Calculated properties

[HSE06 hybrid DFT] TiPtAu2 [P4/mmm]: V/N = 17 Å^3/atom